| Crystal | Symmetry | Functional | Result |
|---|---|---|---|
| Ca3Pd8Bi | R3m | DFT-r2SCAN | bismuth electric field gradient (Vzz) 17.4 ×10²¹ V/m²; quadrupole asymmetry parameter for bismuth 0.00; Bi quadrupolar coupling magnitude 177 MHz; highest ν_NQR(Bi) 29.5 MHz |
| Au3In2Ga | C2/c | DFT-r2SCAN | gallium electric field gradient (Vzz) 4.89 ×10²¹ V/m²; quadrupole asymmetry parameter for gallium 0.87; Ga quadrupolar coupling magnitude 20.2 MHz; highest ν_NQR(Ga) 11.3 MHz |
| Ti2MoFe | P4/mmm | DFT-r2SCAN | titanium electric field gradient (Vzz) 0.82 ×10²¹ V/m²; quadrupole asymmetry parameter for titanium 0.00; Ti quadrupolar coupling magnitude 4.89 MHz; highest ν_NQR(Ti) 1.05 MHz; molybdenum electric field gradient (Vzz) 1.58 ×10²¹ V/m²; quadrupole asymmetry parameter for molybdenum 0.00 |
| Ti4Al5 | I4/mmm | DFT-r2SCAN | titanium electric field gradient (Vzz) 0.29 ×10²¹ V/m²; quadrupole asymmetry parameter for titanium 0.44; Ti quadrupolar coupling magnitude 1.74 MHz; highest ν_NQR(Ti) 0.365 MHz |